Computed values

Q: What does PBEsol give for VNbBr6 in Fm-3m (at 1 GPa)?
A: The magnetization M is 0.24 μB per atom.

Q: What does HISS give for Ni5Co7 in Pmm2 (uniaxial [001] strain of +3%, laterally clamped)?
A: The calculated band-gap energy is 0.00 eV.

Task: estimate the PBEsol result for TlCsF2 in Amm2.
Answer: frequency of the lowest Γ-point optical mode (negative values denote imaginary frequencies) -70.57 cm⁻¹, direction-averaged optical dielectric constant 3.148 and polarization-averaged long-wavelength refractive index 1.774

Task: estimate the rigid-ion Morse (force field) result for ZrBaO3 in I4/mcm (under +2.25% shear between [100] and [001]) (remark: doubtful).
Answer: strain energy 1.934 meV/atom and shear stress 1.864 GPa